Relaxed structures from a DFT study of these cases:
- a Si vacancy with added H near the interface of Si4O5N2 on Si(001)
- a Si vacancy near the interface of Si4O5N2 on Si(001)

They can include metastable forms and reference structures, such as a clean host or a free molecule. Learned potentials proposed many of the starting structures, and made any amorphous part.

A periodic cell (H7N22O54Si153, charge +2, net moment 1 μB), relaxed in r2SCAN:
236
Lattice="11.5491 0 0 0 11.5491 0 -0.5436 -0.5228 28.8671" pbc="T T T"
O 10.911 7.3 0.17
O 0.385 11.372 0.332
O 3.295 11.354 0.355
Si 10.287 11.436 0.498
Si 2.191 3.562 0.644
Si 9.293 3.856 0.564
O 5.137 6.034 0.606
Si 4.942 11.274 0.614
Si 4.568 7.549 0.654
Si 5.191 3.285 0.814
Si 9.462 7.459 0.995
Si 2.264 7.606 1.008
Si 1.834 11.376 1.136
Si 9.546 1.809 1.823
O 5.54 8.091 1.851
Si 5.46 5.244 2.042
Si 1.781 5.542 2.026
Si 9.532 9.592 1.96
Si 5.481 1.475 2.156
Si 9.368 5.532 2.229
Si 1.818 1.857 2.263
Si 5.521 9.678 2.302
Si 1.8 9.429 2.392
Si 7.575 1.746 3.277
Si 11.327 1.892 3.429
Si 7.38 5.624 3.416
Si 11.387 5.58 3.427
Si 7.604 9.677 3.397
Si 3.632 5.571 3.506
Si 11.313 9.491 3.515
Si 3.687 1.748 3.64
Si 3.665 9.589 3.747
Si 7.474 3.681 4.746
Si 7.478 7.633 4.704
Si 11.337 -0.074 4.799
Si 7.564 -0.042 4.829
Si 11.337 7.525 4.812
Si 3.678 3.712 4.934
Si 11.349 3.744 4.884
Si 3.683 7.527 4.877
Si 3.625 -0.083 5.066
Si 9.383 7.57 6.135
Si 5.641 -0.091 6.232
Si 9.447 -0.07 6.21
Si 1.723 3.72 6.25
Si 5.626 3.709 6.229
Si 9.377 3.75 6.186
Si 1.715 7.568 6.182
Si 5.624 7.587 6.186
Si 1.642 -0.077 6.26
Si 1.692 9.506 7.533
Si 9.406 9.509 7.519
Si 1.702 1.818 7.621
Si 5.604 1.803 7.6
Si 9.417 1.835 7.581
Si 1.724 5.672 7.588
Si 5.62 5.667 7.564
Si 9.365 5.691 7.567
Si 5.596 9.512 7.557
Si 3.66 1.805 8.924
Si 3.679 5.687 8.931
Si 11.32 5.656 8.918
Si 3.626 9.535 8.871
Si 7.502 9.529 8.936
Si 11.331 9.515 8.893
Si 7.504 1.812 8.962
Si 11.333 1.831 8.953
Si 7.477 5.723 8.999
Si 3.661 -0.124 10.27
Si 7.496 -0.117 10.33
Si 11.315 -0.127 10.283
Si 3.667 3.73 10.265
Si 7.499 3.75 10.278
Si 11.35 3.735 10.304
Si 11.291 7.616 10.252
Si 3.639 7.656 10.275
Si 7.412 7.681 10.381
Si 1.743 -0.079 11.634
Si 1.755 3.696 11.635
Si 9.412 3.675 11.623
Si 5.582 3.81 11.625
Si 1.699 7.526 11.614
Si 9.405 7.626 11.646
Si 5.544 -0.056 11.685
Si 9.429 -0.134 11.693
Si 5.44 7.854 11.791
Si 1.438 9.499 12.814
Si 9.441 5.634 12.861
Si 5.491 5.8 12.883
Si 5.58 1.882 12.984
Si 1.723 5.601 12.993
Si 1.745 1.797 13.062
Si 9.439 1.782 13.052
Si 9.384 9.506 13.075
Si 5.424 9.841 13.362
Si 7.479 5.81 14.069
Si -0.249 5.42 14.259
Si 3.662 5.688 14.346
Si -0.184 1.695 14.43
Si 7.484 1.74 14.378
Si 3.707 1.818 14.397
Si -0.202 9.403 14.457
Si 7.504 9.659 14.579
Si 7.314 3.869 15.28
Si 3.968 -0.24 15.526
Si -0.136 7.324 15.553
Si 7.489 7.561 15.639
H 3.603 8.732 15.587
Si -0.12 -0.233 15.813
Si -0.289 3.577 15.832
Si 3.597 3.789 15.752
Si 7.694 0.002 16.069
Si 3.688 7.325 16.075
Si 9.051 3.844 16.747
Si 5.618 4.399 16.816
Si 9.466 7.066 16.8
Si 1.937 -0.064 16.897
H 2.104 1.435 16.887
Si 5.78 6.738 17.021
Si 1.618 6.772 17.011
Si 1.667 4.295 17.072
Si 5.646 -0.099 17.278
N 9.288 5.404 17.42
Si 9.733 -0.072 17.484
O 8.297 2.719 17.743
O 5.366 10.053 18.147
O 6.036 3.888 18.349
O 1.304 7.768 18.277
N 5.657 1.281 18.398
N 9.79 7.598 18.425
O 9.506 10.193 18.447
O 10.248 1.101 18.524
O 1.989 3.611 18.525
Si 6.908 2.538 18.591
O 6.291 6.903 18.563
Si 9.721 5.971 18.963
Si 1.883 -0.144 19.312
Si 9.411 8.903 19.432
O 11.155 5.403 19.46
O 3.421 8.605 19.506
Si 4.447 9.872 19.509
N 3.589 -0.169 19.588
Si 1.817 8.309 19.708
Si 4.558 1.255 19.782
N 1.075 1.397 19.876
Si 7.166 7.016 19.928
Si 10.896 1.275 20.023
Si 1.942 2.959 20.013
N 7.824 8.622 20.011
O 7.433 2.252 20.081
N 8.51 5.881 20.14
N 1.209 9.935 20.052
N 3.501 2.457 20.555
O 1.395 7.033 20.707
O 7.578 -0.354 20.787
Si 0.467 5.638 20.829
O 10.398 8.987 20.768
O 5.431 9.642 20.767
O 10.62 -0.051 20.89
O 10.197 2.463 20.886
O 1.334 4.215 20.951
H 6.177 6.804 20.983
Si 7.029 9.698 21.06
Si 7.078 1.132 21.224
Si -0.077 10.16 21.184
N 5.396 1.109 21.329
Si 9.034 5.603 21.749
N 10.771 5.823 22.04
H 2.94 0.46 22.084
Si 3.907 1.56 22.067
O 8.643 4.108 22.219
Si 9.289 2.631 22.25
O 8.04 1.6 22.434
O 8.116 6.656 22.574
O 7.32 9.234 22.596
O 0.56 10.361 22.67
Si 7.237 7.785 23.321
O 5.647 7.404 23.376
O 3.966 2.02 23.632
O 10.21 2.425 23.551
Si 10.972 6.144 23.727
H 1.259 4.702 23.769
O 10.804 7.732 24.07
Si 1.021 10.878 24.166
N 0.874 5.455 24.325
O 3.23 8.086 24.345
O 2.53 -0.084 24.373
H 7.075 4.365 24.35
O 9.658 5.518 24.471
O 0.072 0.542 24.642
Si 4.71 7.506 24.691
Si 3.592 1.029 24.909
Si 10.504 1.66 24.939
N 7.841 7.737 24.926
N 0.881 9.474 25.129
N 7.113 4.943 25.179
Si 8.392 6.073 25.322
Si 10.908 8.746 25.34
O 4.926 0.271 25.428
O 4.598 6.025 25.386
O 9.792 9.908 25.435
O 9.217 0.922 25.595
Si 2.2 8.497 25.55
N 5.382 8.619 25.824
O 11.004 2.786 25.977
Si 1.353 5.551 25.978
Si 7.066 8.828 26.032
N 7.279 10.552 26.029
O 3.037 1.948 26.125
Si 5.734 5.144 26.17
O 1.818 7.076 26.237
Si 8.907 11.018 26.234
O 2.476 4.468 26.413
Si 5.944 -0.078 26.654
O 10.881 7.91 26.722
O 2.959 9.381 26.665
N 5.097 3.67 26.798
Si 3.405 3.281 27.003
N 0.008 5.255 27.025
N 8.869 6.147 26.953
Si 4.457 9.107 27.169
O 6.503 1.297 27.315
Si -0.4 3.616 27.344
O 6.287 6.03 27.43
Si 10.457 6.511 27.429
O 7.455 8.382 27.555
O 9.23 11.027 27.835
Si 6.082 2.753 27.92
Si 7.621 6.796 27.943
N 5.096 10.549 27.888
O 0.71 2.823 28.208
O 4.384 7.905 28.235
O 9.886 3.593 28.326
O 7.419 3.461 28.492
H 1.192 7.342 28.528
N 3.185 2.98 28.732

A periodic cell (H7N22O54Si153, charge +3), relaxed in r2SCAN:
236
Lattice="11.5491 0 0 0 11.5491 0 -0.5436 -0.5228 28.8671" pbc="T T T"
O 10.909 7.298 0.171
O 0.38 11.369 0.346
O 3.293 11.352 0.371
Si 10.281 11.437 0.493
Si 2.188 3.557 0.637
Si 9.288 3.857 0.559
O 5.137 6.03 0.611
Si 4.942 11.279 0.608
Si 4.572 7.547 0.652
Si 5.189 3.28 0.804
Si 9.458 7.455 0.988
Si 2.265 7.602 1.002
Si 1.83 11.374 1.14
Si 9.541 1.81 1.827
O 5.542 8.092 1.849
Si 5.46 5.239 2.043
Si 1.78 5.539 2.03
Si 9.523 9.588 1.963
Si 5.482 1.478 2.16
Si 9.366 5.532 2.231
Si 1.813 1.859 2.271
Si 5.52 9.674 2.309
Si 1.796 9.417 2.397
Si 7.574 1.744 3.28
Si 11.323 1.892 3.43
Si 7.379 5.618 3.417
Si 11.385 5.575 3.424
Si 7.601 9.677 3.405
Si 3.63 5.561 3.505
Si 11.306 9.493 3.513
Si 3.686 1.745 3.639
Si 3.658 9.583 3.749
Si 7.472 3.679 4.749
Si 7.478 7.629 4.705
Si 11.336 -0.078 4.805
Si 7.564 -0.043 4.835
Si 11.339 7.52 4.812
Si 3.677 3.708 4.939
Si 11.346 3.743 4.889
Si 3.685 7.516 4.88
Si 3.626 -0.091 5.07
Si 9.382 7.57 6.133
Si 5.641 -0.092 6.235
Si 9.444 -0.07 6.215
Si 5.625 3.706 6.23
Si 9.375 3.748 6.186
Si 1.715 7.566 6.181
Si 5.624 7.585 6.187
Si 1.641 -0.077 6.263
Si 1.722 3.718 6.25
Si 1.697 9.502 7.535
Si 9.409 9.506 7.518
Si 1.703 1.817 7.624
Si 5.603 1.802 7.604
Si 9.418 1.836 7.583
Si 1.724 5.668 7.588
Si 5.618 5.663 7.565
Si 9.366 5.688 7.563
Si 5.598 9.509 7.558
Si 3.66 1.804 8.927
Si 3.679 5.689 8.932
Si 11.318 5.657 8.913
Si 3.63 9.534 8.873
Si 7.503 9.528 8.934
Si 11.33 9.514 8.891
Si 7.505 1.811 8.961
Si 11.333 1.831 8.953
Si 7.478 5.725 8.996
Si 11.293 7.612 10.248
Si 3.665 -0.124 10.271
Si 7.501 -0.117 10.327
Si 11.32 -0.128 10.281
Si 3.665 3.73 10.264
Si 11.352 3.737 10.301
Si 7.499 3.751 10.273
Si 3.643 7.655 10.277
Si 7.415 7.679 10.377
Si 1.745 -0.076 11.632
Si 1.753 3.7 11.637
Si 9.412 3.676 11.619
Si 5.582 3.813 11.623
Si 1.698 7.526 11.61
Si 9.406 7.628 11.643
Si 5.55 -0.056 11.683
Si 9.431 -0.135 11.689
Si 5.446 7.856 11.79
Si 1.427 9.5 12.808
Si 9.444 5.635 12.855
Si 5.489 5.801 12.881
Si 9.441 1.781 13.045
Si 5.583 1.883 12.98
Si 1.726 5.606 12.992
Si 1.745 1.799 13.06
Si 9.391 9.507 13.073
Si 5.436 9.838 13.355
Si 7.482 5.811 14.069
Si -0.249 5.423 14.259
Si 3.661 5.696 14.349
Si -0.186 1.695 14.431
Si 7.487 1.74 14.379
Si 3.708 1.822 14.394
Si -0.201 9.405 14.463
Si 7.51 9.661 14.578
Si 7.314 3.87 15.275
Si 3.965 -0.226 15.541
Si -0.132 7.323 15.553
Si 7.492 7.563 15.635
H 3.601 8.743 15.581
Si 3.602 3.792 15.749
Si -0.117 -0.231 15.814
Si -0.283 3.58 15.825
Si 7.697 0.003 16.069
Si 3.691 7.337 16.076
Si 9.051 3.845 16.751
Si 5.622 4.405 16.817
Si 9.468 7.066 16.802
Si 1.935 -0.061 16.905
H 2.101 1.44 16.88
Si 5.782 6.747 17.022
Si 1.622 6.778 17.015
Si 1.671 4.298 17.076
Si 5.651 -0.096 17.285
N 9.291 5.403 17.418
Si 9.737 -0.07 17.489
O 8.298 2.72 17.74
O 5.369 10.054 18.146
O 6.041 3.892 18.345
O 1.303 7.773 18.277
N 5.66 1.285 18.398
N 9.789 7.599 18.423
O 9.507 10.192 18.444
O 10.251 1.105 18.522
O 1.992 3.609 18.523
Si 6.911 2.54 18.595
O 6.296 6.907 18.56
Si 9.722 5.972 18.966
Si 1.885 -0.141 19.322
Si 9.412 8.904 19.434
O 11.158 5.406 19.456
O 3.423 8.607 19.501
Si 4.449 9.873 19.511
N 3.593 -0.167 19.585
Si 1.819 8.312 19.711
Si 4.56 1.257 19.785
N 1.078 1.399 19.878
Si 7.166 7.018 19.93
Si 10.898 1.277 20.025
Si 1.944 2.961 20.016
N 7.825 8.624 20.012
O 7.437 2.253 20.082
N 8.51 5.882 20.139
N 1.212 9.937 20.055
N 3.503 2.459 20.556
O 1.396 7.035 20.706
O 7.58 -0.352 20.785
Si 0.468 5.64 20.828
O 10.4 8.987 20.765
O 5.432 9.643 20.767
O 10.62 -0.051 20.887
O 10.199 2.466 20.885
O 1.335 4.217 20.948
H 6.174 6.806 20.982
Si 7.031 9.7 21.062
Si 7.081 1.133 21.227
Si -0.078 10.16 21.185
N 5.398 1.111 21.33
Si 9.034 5.602 21.75
N 10.771 5.824 22.038
H 2.942 0.462 22.084
Si 3.91 1.563 22.069
O 8.643 4.108 22.219
Si 9.29 2.633 22.25
O 8.043 1.6 22.435
O 8.115 6.657 22.573
O 7.321 9.235 22.597
O 0.557 10.36 22.672
Si 7.236 7.785 23.32
O 5.647 7.406 23.375
O 10.213 2.427 23.55
O 3.968 2.019 23.634
Si 10.972 6.143 23.726
H 1.262 4.703 23.768
O 10.803 7.729 24.073
Si 1.019 10.878 24.166
H 7.073 4.363 24.349
N 0.873 5.453 24.325
O 3.228 8.088 24.347
O 2.529 -0.086 24.372
O 9.658 5.515 24.47
O 0.071 0.541 24.644
Si 4.707 7.506 24.688
Si 3.59 1.026 24.907
Si 10.503 1.66 24.936
N 7.84 7.735 24.926
N 0.879 9.475 25.132
N 7.111 4.94 25.178
Si 8.391 6.071 25.319
Si 10.907 8.745 25.34
O 4.923 0.269 25.431
O 4.595 6.026 25.386
O 9.789 9.906 25.435
O 9.215 0.923 25.593
Si 2.197 8.497 25.551
N 5.381 8.618 25.824
O 11.001 2.784 25.978
Si 1.352 5.551 25.976
Si 7.066 8.826 26.03
N 7.278 10.55 26.031
O 3.034 1.943 26.126
Si 5.732 5.145 26.165
O 1.816 7.076 26.241
Si 8.907 11.018 26.228
O 2.473 4.468 26.418
Si 5.945 -0.079 26.651
O 10.878 7.912 26.725
O 2.955 9.379 26.67
N 5.094 3.669 26.796
Si 3.403 3.278 26.994
N 0.007 5.255 27.027
N 8.867 6.143 26.953
Si 4.455 9.105 27.165
O 6.505 1.294 27.316
Si -0.404 3.617 27.34
O 6.282 6.026 27.431
Si 10.455 6.511 27.426
O 7.452 8.381 27.556
O 9.231 11.03 27.833
Si 6.081 2.752 27.91
Si 7.618 6.793 27.936
N 5.094 10.549 27.89
O 0.702 2.82 28.21
O 4.385 7.909 28.239
O 9.884 3.593 28.328
O 7.413 3.461 28.496
H 1.188 7.341 28.525
N 3.182 2.976 28.731

A periodic cell (H7N22O54Si153, charge +1), relaxed in r2SCAN:
236
Lattice="11.5491 0 0 0 11.5491 0 -0.5436 -0.5228 28.8671" pbc="T T T"
O 10.911 7.308 0.171
O 0.385 11.38 0.307
O 3.291 11.357 0.325
Si 10.29 11.441 0.493
Si 2.191 3.567 0.644
Si 9.294 3.86 0.574
O 5.124 6.041 0.595
Si 4.935 11.266 0.616
Si 4.555 7.556 0.653
Si 5.193 3.292 0.826
Si 9.462 7.468 1.001
Si 2.252 7.622 1.008
Si 1.835 11.38 1.123
Si 9.543 1.811 1.818
O 5.518 8.088 1.859
Si 5.449 5.253 2.035
Si 1.772 5.552 2.004
Si 9.533 9.605 1.954
Si 5.468 1.471 2.144
Si 1.816 1.856 2.243
Si 9.359 5.541 2.229
Si 5.508 9.685 2.287
Si 1.799 9.453 2.382
Si 7.562 1.753 3.269
Si 11.326 1.897 3.425
Si 7.366 5.641 3.41
Si 11.383 5.593 3.423
Si 7.594 9.686 3.383
Si 3.62 5.592 3.497
Si 11.313 9.495 3.514
Si 3.677 1.757 3.636
Si 3.665 9.604 3.746
Si 7.46 3.694 4.735
Si 7.464 7.646 4.698
Si 11.326 -0.063 4.796
Si 7.549 -0.033 4.82
Si 11.324 7.536 4.808
Si 3.66 3.727 4.913
Si 11.339 3.753 4.873
Si 3.667 7.546 4.868
Si 3.61 -0.064 5.062
Si 9.37 7.575 6.131
Si 5.628 -0.076 6.232
Si 9.433 -0.063 6.207
Si 1.71 3.734 6.243
Si 5.604 3.729 6.21
Si 9.364 3.765 6.178
Si 1.703 7.576 6.18
Si 5.607 7.597 6.18
Si 1.632 -0.067 6.262
Si 1.673 9.515 7.53
Si 5.578 9.521 7.55
Si 9.386 9.512 7.516
Si 1.684 1.835 7.618
Si 5.585 1.832 7.588
Si 9.394 1.849 7.575
Si 1.706 5.684 7.586
Si 5.603 5.678 7.558
Si 9.344 5.704 7.57
Si 3.645 1.828 8.919
Si 11.312 1.85 8.948
Si 3.661 5.698 8.928
Si 11.304 5.666 8.918
Si 3.61 9.545 8.867
Si 7.481 9.526 8.933
Si 11.315 9.52 8.889
Si 7.479 1.852 8.958
Si 7.45 5.726 9.001
Si 3.644 -0.106 10.256
Si 7.454 -0.095 10.287
Si 11.284 -0.115 10.266
Si 3.659 3.749 10.272
Si 7.496 3.775 10.313
Si 11.333 3.751 10.309
Si 11.264 7.627 10.258
Si 3.616 7.667 10.277
Si 7.368 7.676 10.389
Si 1.723 -0.057 11.606
Si 9.372 -0.098 11.639
Si 1.739 3.716 11.636
Si 5.566 3.822 11.648
Si 1.682 7.543 11.621
Si 9.366 7.621 11.636
Si 5.527 -0.063 11.671
Si 9.42 3.716 11.666
Si 5.395 7.853 11.819
Si 1.362 9.533 12.77
Si 9.473 5.676 12.934
Si 5.459 5.8 12.935
Si 1.739 1.809 13.045
Si 9.429 1.782 13.043
Si 5.585 1.864 12.969
Si 1.718 5.616 13.005
Si 9.237 9.543 12.984
Si 5.354 9.867 13.386
Si 7.471 5.826 14.085
Si 11.17 9.506 14.306
Si -0.186 1.718 14.409
Si 7.482 1.745 14.375
Si 3.713 1.77 14.366
Si -0.187 5.526 14.358
Si 3.614 5.644 14.407
Si 7.443 9.657 14.566
H 4.226 8.534 15.1
Si 7.333 3.876 15.284
Si -0.152 7.544 15.531
Si 3.93 11.266 15.5
Si 3.666 3.702 15.731
Si 7.484 7.568 15.661
Si -0.109 -0.236 15.776
Si -0.291 3.595 15.814
Si 3.762 7.417 15.975
Si 7.685 -0.004 16.05
Si 9.069 3.868 16.745
Si 5.642 4.381 16.831
Si 9.486 7.12 16.809
Si 1.706 8.268 16.794
Si 1.907 10.692 16.814
H 1.782 1.725 16.979
Si 1.751 3.222 16.991
Si 5.778 6.72 17.038
Si 5.631 -0.107 17.253
N 9.323 5.438 17.399
Si 9.742 -0.082 17.457
O 8.322 2.742 17.746
O 5.377 10.041 18.136
O 1.358 7.739 18.309
N 5.67 1.273 18.385
O 6.051 3.875 18.368
N 9.828 7.61 18.443
O 9.524 10.193 18.442
O 10.249 1.097 18.496
Si 6.931 2.526 18.583
O 2.007 3.664 18.551
O 6.288 6.889 18.58
Si 9.753 5.977 18.955
Si 1.899 -0.19 19.251
Si 9.429 8.912 19.44
O 11.165 5.382 19.467
O 3.449 8.599 19.543
Si 4.467 9.87 19.504
N 3.601 -0.173 19.551
Si 1.844 8.29 19.747
Si 4.575 1.245 19.77
N 1.101 1.372 19.793
Si 7.185 7.008 19.929
Si 10.919 1.268 19.982
Si 1.962 2.944 20.015
N 7.838 8.617 20.005
O 7.464 2.225 20.066
N 8.531 5.878 20.128
N 1.236 9.923 20.078
N 3.515 2.435 20.562
O 1.409 7.012 20.724
O 7.612 -0.369 20.79
Si 0.482 5.613 20.825
O 10.404 9.003 20.783
O 5.451 9.658 20.764
O 10.648 -0.045 20.868
O 10.237 2.456 20.865
O 1.343 4.183 20.963
H 6.203 6.804 20.992
Si 7.049 9.689 21.059
Si 7.106 1.117 21.215
Si -0.059 10.168 21.191
N 5.421 1.094 21.314
Si 9.054 5.594 21.738
N 10.787 5.814 22.039
H 2.981 0.417 22.076
Si 3.932 1.532 22.062
Si 9.323 2.62 22.23
O 8.669 4.093 22.196
O 8.072 1.591 22.419
O 8.128 6.641 22.567
O 7.333 9.219 22.592
O 0.557 10.383 22.682
Si 7.248 7.769 23.319
O 5.657 7.395 23.372
O 10.24 2.413 23.535
O 3.983 2.006 23.621
Si 10.981 6.139 23.727
H 1.259 4.689 23.777
O 10.814 7.727 24.067
Si 1.028 10.885 24.181
N 0.88 5.45 24.326
O 3.239 8.078 24.338
O 2.538 -0.081 24.374
H 7.089 4.352 24.357
O 9.663 5.513 24.467
O 0.088 0.55 24.67
Si 4.719 7.499 24.69
Si 3.604 1.03 24.912
Si 10.508 1.664 24.94
N 7.851 7.73 24.921
N 0.889 9.471 25.126
N 7.121 4.938 25.179
Si 8.4 6.067 25.326
Si 10.914 8.744 25.338
O 4.936 0.27 25.425
O 4.608 6.018 25.382
O 9.8 9.909 25.427
Si 2.21 8.494 25.545
O 9.215 0.919 25.572
N 5.391 8.613 25.819
O 10.98 2.8 25.978
Si 1.36 5.549 25.981
Si 7.073 8.826 26.026
N 7.283 10.55 26.02
O 3.045 1.956 26.116
Si 5.742 5.138 26.174
O 1.824 7.076 26.23
Si 8.911 11.018 26.228
O 2.485 4.469 26.407
Si 5.949 -0.081 26.659
O 10.885 7.91 26.718
O 2.972 9.382 26.651
N 5.105 3.666 26.799
Si 3.411 3.283 27.011
N 0.014 5.259 27.026
N 8.877 6.145 26.954
Si 4.466 9.105 27.168
O 6.505 1.296 27.315
Si -0.398 3.62 27.352
O 6.296 6.032 27.425
Si 10.464 6.513 27.434
O 7.466 8.382 27.546
O 9.23 11.037 27.825
Si 6.086 2.752 27.931
Si 7.629 6.796 27.945
N 5.103 10.545 27.884
O 0.723 2.822 28.191
O 4.387 7.9 28.227
O 9.901 3.607 28.346
O 7.434 3.459 28.478
H 1.188 7.363 28.525
N 3.189 2.984 28.729

A periodic cell (H7N22O54Si153, net moment 1 μB), relaxed in r2SCAN:
236
Lattice="11.5491 0 0 0 11.5491 0 -0.5436 -0.5228 28.8671" pbc="T T T"
O 10.905 7.308 0.167
O 0.381 11.378 0.308
O 3.285 11.351 0.325
Si 10.286 11.439 0.5
Si 9.29 3.858 0.571
O 5.121 6.037 0.592
Si 4.929 11.264 0.622
Si 2.187 3.568 0.657
Si 4.55 7.551 0.653
Si 5.187 3.291 0.829
Si 9.457 7.467 1.001
Si 2.249 7.611 1.02
Si 1.83 11.376 1.129
Si 9.54 1.809 1.817
O 5.525 8.086 1.845
Si 5.446 5.251 2.036
Si 1.768 5.544 2.025
Si 9.528 9.602 1.957
Si 5.463 1.469 2.143
Si 9.353 5.539 2.224
Si 1.812 1.852 2.251
Si 5.506 9.68 2.287
Si 1.792 9.447 2.386
Si 7.558 1.746 3.269
Si 11.318 1.892 3.43
Si 7.363 5.635 3.41
Si 11.367 5.587 3.433
Si 7.589 9.679 3.387
Si 3.624 5.583 3.508
Si 11.306 9.487 3.519
Si 3.676 1.751 3.642
Si 3.662 9.593 3.745
Si 7.46 3.685 4.731
Si 7.461 7.638 4.703
Si 11.316 -0.072 4.799
Si 7.547 -0.041 4.821
Si 11.311 7.53 4.818
Si 3.667 3.717 4.927
Si 11.315 3.744 4.882
Si 3.665 7.538 4.876
Si 3.608 -0.075 5.061
Si 9.358 7.569 6.147
Si 5.625 -0.091 6.229
Si 9.424 -0.075 6.215
Si 1.697 3.731 6.229
Si 5.622 3.715 6.223
Si 9.338 3.745 6.202
Si 1.696 7.569 6.183
Si 5.606 7.591 6.189
Si 1.627 -0.078 6.255
Si 1.66 9.507 7.532
Si 9.373 9.507 7.535
Si 1.659 1.834 7.594
Si 5.596 1.808 7.593
Si 9.368 1.823 7.601
Si 1.7 5.672 7.582
Si 5.622 5.67 7.567
Si 9.341 5.692 7.584
Si 5.572 9.514 7.561
Si 3.629 1.84 8.867
Si 11.3 1.83 8.944
Si 3.668 5.679 8.909
Si 11.304 5.666 8.924
Si 3.599 9.543 8.867
Si 11.302 9.515 8.894
Si 7.457 1.769 9.017
Si 7.456 5.729 9.036
Si 7.465 9.521 8.959
Si 3.577 -0.065 10.204
Si 11.277 -0.115 10.27
Si 3.658 3.732 10.253
Si 7.49 3.737 10.294
Si 11.342 3.735 10.297
Si 3.607 7.638 10.25
Si 11.296 7.617 10.262
Si 7.398 -0.177 10.423
Si 7.383 7.698 10.44
Si 1.685 -0.102 11.583
Si 1.751 3.698 11.631
Si 9.414 3.672 11.63
Si 5.57 3.779 11.629
Si 1.687 7.581 11.601
Si 9.403 -0.152 11.698
Si 5.358 -0.108 11.725
Si 9.413 7.644 11.661
Si 5.363 7.85 11.821
Si 9.459 5.64 12.86
Si 5.483 5.782 12.88
Si 2.01 9.528 12.898
Si 1.753 1.772 13.027
Si 5.557 1.848 12.994
Si 1.735 5.628 12.957
Si 9.447 1.77 13.05
Si 9.567 9.51 13.11
Si 4.48 9.838 13.311
Si 7.486 5.802 14.05
Si -0.22 5.436 14.252
Si 3.658 5.679 14.341
Si -0.16 1.687 14.418
Si 7.489 1.728 14.364
Si 3.694 1.815 14.406
Si 0.07 9.424 14.369
Si 7.747 9.661 14.641
Si 7.332 3.861 15.272
Si 4.001 -0.252 15.533
Si -0.075 7.364 15.521
Si 7.519 7.556 15.619
H 3.607 8.72 15.631
Si -0.058 -0.253 15.794
Si -0.265 3.575 15.811
Si 3.603 3.787 15.752
Si 7.747 0.011 16.078
Si 3.709 7.303 16.082
Si 9.083 3.849 16.727
Si 5.638 4.399 16.802
Si 9.518 7.076 16.765
Si 1.976 -0.023 16.899
H 2.152 1.472 16.95
Si 5.808 6.738 17.003
Si 1.635 6.758 17.009
Si 1.678 4.292 17.068
Si 5.679 -0.096 17.261
N 9.337 5.412 17.399
Si 9.789 -0.061 17.464
O 8.332 2.741 17.753
O 5.399 10.059 18.151
O 6.054 3.892 18.346
O 1.329 7.758 18.283
N 5.693 1.283 18.399
N 9.816 7.61 18.405
O 10.3 1.112 18.517
O 1.998 3.623 18.535
O 9.549 10.216 18.452
Si 6.937 2.549 18.583
O 6.317 6.908 18.552
Si 9.75 5.984 18.94
Si 1.912 -0.135 19.3
Si 9.443 8.915 19.411
O 11.179 5.418 19.463
O 3.448 8.613 19.51
Si 4.475 9.88 19.503
N 3.618 -0.162 19.595
Si 1.842 8.314 19.703
Si 4.589 1.261 19.773
N 1.107 1.404 19.896
Si 7.195 7.029 19.906
Si 10.929 1.281 20.018
Si 1.965 2.967 20.016
N 7.855 8.634 19.997
N 1.237 9.941 20.049
O 7.458 2.264 20.08
N 8.539 5.895 20.124
N 3.529 2.466 20.555
O 1.42 7.043 20.718
O 7.605 -0.347 20.788
Si 0.49 5.648 20.829
O 10.423 8.99 20.758
O 5.457 9.646 20.765
O 10.643 -0.045 20.887
O 10.226 2.466 20.886
O 1.356 4.225 20.961
H 6.212 6.823 20.969
Si 7.056 9.703 21.047
Si 7.103 1.141 21.216
Si -0.053 10.165 21.172
N 5.423 1.116 21.328
Si 9.053 5.612 21.733
N 10.787 5.832 22.038
H 2.97 0.457 22.078
Si 3.931 1.563 22.059
Si 9.311 2.639 22.242
O 8.664 4.115 22.203
O 8.063 1.608 22.43
O 8.127 6.655 22.566
O 7.34 9.232 22.585
O 0.574 10.365 22.665
Si 7.247 7.785 23.311
O 5.655 7.41 23.368
O 3.978 2.025 23.625
O 10.222 2.438 23.553
Si 10.976 6.149 23.726
H 1.255 4.7 23.77
O 10.808 7.736 24.068
Si 1.026 10.884 24.162
H 7.082 4.365 24.349
N 0.876 5.457 24.325
O 3.235 8.082 24.335
O 2.531 -0.07 24.368
O 9.66 5.522 24.467
O 0.072 0.546 24.637
Si 4.717 7.505 24.686
Si 3.597 1.04 24.907
Si 10.506 1.666 24.94
N 7.845 7.74 24.918
N 0.886 9.478 25.122
N 7.117 4.945 25.175
Si 8.395 6.077 25.321
Si 10.911 8.752 25.339
O 4.927 0.274 25.425
O 4.606 6.022 25.373
O 9.794 9.913 25.432
Si 2.205 8.499 25.541
O 9.216 0.923 25.583
N 5.385 8.617 25.819
O 11.001 2.788 25.982
Si 1.354 5.553 25.98
Si 7.067 8.831 26.025
N 7.277 10.556 26.02
O 3.038 1.961 26.116
Si 5.737 5.142 26.171
O 1.819 7.08 26.227
Si 8.905 11.021 26.235
O 2.48 4.473 26.407
O 2.967 9.387 26.645
Si 5.939 -0.078 26.66
O 10.884 7.913 26.717
N 5.098 3.671 26.798
N 8.871 6.154 26.949
Si 3.404 3.286 27.016
N 0.006 5.26 27.021
Si 4.459 9.105 27.169
O 6.495 1.299 27.313
Si -0.4 3.619 27.354
O 6.292 6.037 27.419
Si 10.459 6.516 27.431
O 7.46 8.386 27.544
O 9.223 11.032 27.83
Si 6.077 2.755 27.934
Si 7.625 6.801 27.946
N 5.096 10.544 27.884
O 0.716 2.83 28.205
O 4.37 7.894 28.219
O 9.885 3.603 28.328
O 7.426 3.461 28.476
H 1.187 7.339 28.533
N 3.182 2.987 28.731
